First-principles data

KDyS2 in R-3m, holes; r2SCAN with spin–orbit coupling; highest power factor over relaxation time (300 K): 7.8 ×10¹⁰ W/(m K² s); highest power factor over relaxation time (600 K): 20 ×10¹⁰ W/(m K² s); highest power factor over relaxation time (900 K): 40 ×10¹⁰ W/(m K² s)
cubic TaGaBa2O6 in #225, mobile holes (h⁺); HSE06 with spin–orbit coupling; highest power factor over relaxation time (300 K): 35 ×10¹⁰ W/(m K² s); highest power factor over relaxation time (600 K): 64 ×10¹⁰ W/(m K² s); highest power factor over relaxation time (900 K): 79 ×10¹⁰ W/(m K² s)
clinosafflorite (cobalt diarsenide), mobile holes (h⁺); HSE06 with spin–orbit coupling; highest power factor over relaxation time (with a coefficient of at least 100 microvolt per K, 300 K): 9.3 ×10¹⁰ W/(m K² s); highest power factor over relaxation time (with a coefficient of at least 100 microvolt per K, 600 K): 36 ×10¹⁰ W/(m K² s)
monoclinic C6H3Li2N3O7 in #4, mobile holes (h⁺); r2SCAN with spin–orbit coupling (remark: The holes are so heavy that they may hop rather than move in bands, which the calculation assumes); highest power factor over relaxation time (300 K): 6.9 ×10¹⁰ W/(m K² s); highest power factor over relaxation time (600 K): 7.1 ×10¹⁰ W/(m K² s); highest power factor over relaxation time (900 K): 6.1 ×10¹⁰ W/(m K² s)
triclinic C10H26IKN2O6 in #2, mobile holes (h⁺); HSE06 with spin–orbit coupling (remark: The holes are so heavy that they may hop rather than move in bands, which the calculation assumes); highest power factor over relaxation time (300 K): 2.4 ×10¹⁰ W/(m K² s); highest power factor over relaxation time (600 K): 2.0 ×10¹⁰ W/(m K² s); highest power factor over relaxation time (900 K): 1.5 ×10¹⁰ W/(m K² s)
chalcopyrite SnBeP2, n-type conduction; r2SCAN with spin–orbit coupling; highest power factor over relaxation time (with a coefficient of at least 100 microvolt per K, 300 K): 7.5 ×10¹⁰ W/(m K² s); highest power factor over relaxation time (with a coefficient of at least 100 microvolt per K, 600 K): 26 ×10¹⁰ W/(m K² s)
tetragonal SnPbTe2 in #123, mobile holes (h⁺); HSE06 with spin–orbit coupling; highest power factor over relaxation time (with a coefficient of at least 100 microvolt per K, 300 K): 5.7 ×10¹⁰ W/(m K² s)
CdZn2Te3 in Cc, electrons; r2SCAN with spin–orbit coupling; highest power factor over relaxation time (300 K): 1.3 ×10¹⁰ W/(m K² s); highest power factor over relaxation time (600 K): 5.9 ×10¹⁰ W/(m K² s); highest power factor over relaxation time (900 K): 20 ×10¹⁰ W/(m K² s)
rhombohedral InAl3B4O12 in #155, mobile holes (h⁺); r2SCAN with spin–orbit coupling (remark: The holes are so heavy that they may hop rather than move in bands, which the calculation assumes); highest power factor over relaxation time (300 K): 12 ×10¹⁰ W/(m K² s); highest power factor over relaxation time (600 K): 10 ×10¹⁰ W/(m K² s); highest power factor over relaxation time (900 K): 12 ×10¹⁰ W/(m K² s)
cubic double perovskite BiYBa2O6, mobile holes (h⁺); r2SCAN with spin–orbit coupling; highest power factor over relaxation time (300 K): 33 ×10¹⁰ W/(m K² s); highest power factor over relaxation time (600 K): 57 ×10¹⁰ W/(m K² s); highest power factor over relaxation time (900 K): 71 ×10¹⁰ W/(m K² s)
trigonal PdCs2C2 in #164, n-type conduction; r2SCAN with spin–orbit coupling; highest power factor over relaxation time (300 K): 21 ×10¹⁰ W/(m K² s); highest power factor over relaxation time (600 K): 49 ×10¹⁰ W/(m K² s); highest power factor over relaxation time (900 K): 70 ×10¹⁰ W/(m K² s)
tetragonal MoLi6N4 in #137, mobile holes (h⁺); HSE06 with spin–orbit coupling; highest power factor over relaxation time (with a coefficient of at least 100 microvolt per K, 300 K): 13 ×10¹⁰ W/(m K² s)